Computed values

## Sn3GeO8 (Immm), +0.75% uniaxial strain along [010]
DFT-PBE results
longest distance from Sn to its first shell of neighbours: 2.114 Å
mean transverse strain: -0.095 %

## Sc2Ge2Te5 (No. 164)
GLLB-SC results
electron effective mass: 0.49 electron masses

## Sc3B5As8 (No. 6), at the lattice parameters of Al3B5As8
DFT-PBEsol results
density of states within about 0.4 eV of the Fermi level: 0.341 states/eV per atom

## Ti3C2Ta (No. 194)
DFT-PBEsol results
lowest optical phonon at the zone centre (negative if imaginary): 19.68 cm⁻¹